Task: estimate the HISS result for a Ge dangling bond backed by two Si and one Ge near the interface of SiO₂ on relaxed Si₀.₅Ge₀.₅(001) (0.9 Å into the Si0.5Ge0.5 from interface 1, total charge 0, reaction: Ge• + HCl → Ge-Cl + H) (remark: one path at one site in one model; the released atom ends up bonded, not free; an end point may not be fully relaxed; the path dips below its start; the path dips below its end; the products have a lower arrangement; not checked against measurements).
Answer: total-energy change from initial to final state -0.33 eV

Q: What does r2SCAN on HSE06 geometries give for the cadmium-manganese pair (CdGa–MnGa) in GaN (charge -1, spin 2, about Cs symmetry, nucleus: Ga with 4 N at 1.94 to 1.95 Å, 3.2 Å from the atom with the most spin, mean of 2 alike)?
A: The CQ(⁶⁹Ga) is -4.21 MHz and the net spin within the atom's Voronoi cell is 0.009 electrons.

Q: What does HISS give for a molybdenum-on-tin substitution (MoSn) in cassiterite (SnO₂) (net spin moment: 0 μB for charge +2, 1 μB for charge +1) (remark: such values missed their lab check)?
A: The Franck–Condon relaxation energy in charge state +2 after a vertical transition from charge state +1 is 0.97 eV, the Huang–Rhys S of the final charge state +2 after a vertical transition at the geometry of charge state +1 is 22, the effective mode energy in charge state +2, one-dimensional +2/+1 configuration coordinate is 38 meV, the Franck–Condon relaxation energy in charge state +1 after a vertical transition from charge state +2 is 1.03 eV, the Huang–Rhys S of the final charge state +1 after a vertical transition at the geometry of charge state +2 is 23 and the effective mode energy in charge state +1, one-dimensional +2/+1 configuration coordinate is 38 meV.

Q: What does r2SCAN+rVV10 give for the reaction O-H* + InMe3 → O-InMe2* + CH4 (first ligand exchange) on Si(111), with one OH on each top Si atom (computational cell spanning 1.15 nm^2) (remark: its k-points omit Γ, so the gap may be too wide)?
A: The position of the reacted slab's lowest empty electronic state relative to E_vac after release of any product gas is -3.17 eV.

Task: estimate the r2SCAN+rVV10 result for a Pca2_1 Hf₀.₅Zr₀.₅O₂(111) ferroelectric capacitor with Rh(111) electrodes under short-circuit boundary conditions (10 cation monolayers, chemically ordered, fcc Rh epitaxially strained to the ferroelectric, atomically sharp interfaces, monodomain, P referenced to the Fm-3m fluorite phase, layers counted along P) (remark: not checked against measurements).
Answer: local density of states at the Fermi energy in cation plane 7 9.5e-06 per eV per cation, local density of states at the Fermi energy in cation plane 8 0.00020 per eV per cation, local density of states at the Fermi energy in cation plane 9 0.0043 per eV per cation and local density of states at the Fermi energy in cation plane 10 0.078 per eV per cation

Q: What does r2SCAN+rVV10 give for one monolayer of SnGeS₂ in the SnS structure type, oriented with Ge,S above and Sn,S below (in a form that is relaxed from a start with the two planes slid opposite ways, and the metals close together between the chalcogens, on the polar form's lattice) (remark: not checked against measurements)?
A: The energy relative to the polar phase is 143.48 meV per 4-atom cell.

Task: estimate the PBEsol on r2SCAN+rVV10 geometries result for the anatase polymorph of TiO₂ with 1 Y and 1 V incorporated substitutionally at Ti sites for every 16 formula units (lowest-energy configuration found, zero stress, space group P1, axes of the ideal anatase cell with a ≤ b) (remark: this method missed its lab check).
Answer: high-frequency dielectric constant along a 6.42, b-axis optical permittivity 6.56 and optical dielectric constant along the c axis 6.06

Task: estimate the rev-vdW-DF2 result for an ordered monolayer of the aminosilane C10H12F5NSi (O-H* + R-SiMe2(NMe2) → O-SiMe2R* + HNMe2, R = pentafluorophenyl) on α-Al₂O₃(0001) (hydroxylated, 15.3 μ-OH/nm²) (2.56 molecules per square nanometre, with 2 in the computational cell) (remark: this kind of calculation missed its lab check; such changes were mostly too negative).
Answer: vacuum level shift ΔE_vac on coating, excluding band bending 1.49 eV

Task: estimate the HISS result for a Ga vacancy with added H near the interface of Al2SiO5 on GaN(0001) (3.5 Å into the GaN from interface 1, the Ga face, (0001), of GaN against Al2SiO5) (remark: one site in one model; the defect moves or rebonds away from this site; includes a wider rearrangement of the stack; not checked against measurements).
Answer: energy gain on capture of a free H atom (positive if bound) without change of the charge state +2 3.98 eV and energy gain on capture of a neutral H atom from vacuum (Fermi level at the centre of the GaN gap, positive if exothermic) 4.22 eV

Task: estimate the r²SCAN result for an O atom (bonded to 2 In, 1 Ga and 1 Zn; to 2 In and 1 Ga without the defect; 3.07 Å from the defect) at an O vacancy (charge 0; the missing O was bonded to 1 In, 1 Ga and 2 Zn; nearest metals In at 1.5 Å, Zn at 1.8 Å, Ga at 2.0 Å, Zn at 2.5 Å and Ga at 3.6 Å) in amorphous 1:3:2 indium-gallium-zinc oxide (remark: such values missed their lab check; a learned potential made the glass).
Answer: ¹⁷O NMR quadrupolar coupling parameter C_Q 2.51 MHz and EFG asymmetry parameter η 0.37

Task: estimate the PBEsol on rescaled r2SCAN geometries result for Al₂Sc [Fd3̄m, No. 227] (remark: not checked against measurements).
Answer: bulk Sharvin conductance per unit area in the [011] direction at 300 K 0.545 ×10¹⁵ S/m²

Task: estimate the r2SCAN+rVV10 result for the reaction O-Ti(C5Me5)(OMe)2* + H2O → O-Ti(C5Me5)(OH)(OMe)* + MeOH (co-reactant's ligand exchange; following O-H* + Ti(C5Me5)(OMe)3 → O-Ti(C5Me5)(OMe)2* + MeOH; the grafted Ti is bonded to one O of the surface) on α-cristobalite SiO₂(101) with a single-silanol density of 4.9 nm⁻² (computational cell spanning 1.63 nm^2).
Answer: highest occupied level of the slab relative to the vacuum level after the reaction and removal of any gaseous product -5.60 eV, position of the reacted slab's lowest empty electronic state relative to E_vac after release of any product gas -2.50 eV and change in slab dipole per cell along the outward normal from before to after the step, once any volatile product has left -0.15 e Å